Simulation summary

We ran HSE06 on Ru3Al2Si [Cmmm] and found that its electronic DOS in a window of about ±0.2 eV centered on the Fermi energy is 0.350 states/eV per atom.
We ran HSE06 on AuAlS2 [I-42d] and found that its heat of formation is -0.70 eV atom⁻¹.
We ran r2SCAN on Mn6PdPt3Ni4 [No. 1] (remark: not the ground state) and found that its net magnetic moment μ is 2.02 Bohr magnetons per atom.
We ran WC on Ga5Al3N4As4 [No. 160] (remark: doubtful: it includes the strain energy of another functional's geometry) and found that its heat of formation is -0.34 eV atom⁻¹.
When FeCo5Ga2 [No. 139] is calculated with MACE-MPA-0 (machine-learned potential), the mean atomic volume is 11.8 Å3/atom.
We ran HSE06 on Pb2CdSn2S5 [No. 166] and found that its a is 4.109 Å, its unit-cell edge length c is 50.11 Å, its mass per unit volume is 6.284 g/cc, its average nearest-neighbor distance is 2.885 Å, its shortest center-to-vertex distance in the Sn coordination polyhedron is 2.900 Å and its longest Sn bond length in the first coordination shell is 2.906 Å.
We ran HSE06 on Cu3Se2 [No. 155] (+2.4% biaxial strain in the (0001) plane) and found that its theoretical energy band gap is 0.00 eV.
We ran r2SCAN on Ga2Al2AsSb3 [No. 42] (Aem2 order) and found that its configurational energy (Pmm2 ordering taken as zero) is -3.075 meV per atom.
When Sn2GeS6 [No. 164] is calculated with r2SCAN+rVV10, the mean atomic volume is 21.9 Å3/atom.
We ran HSE06 on TiMoTaO6 [No. 163] (+3% uniaxial strain along [11-20]) and found that its net magnetic moment μ is 0.33 Bohr magnetons per atom.
When Pb5S2Se2Te [No. 12] is calculated with HSE06, the theoretical energy band gap is 0.79 eV.
When Rh8Cu [No. 139] is calculated with HSE06, the heat of formation is 0.07 eV atom⁻¹.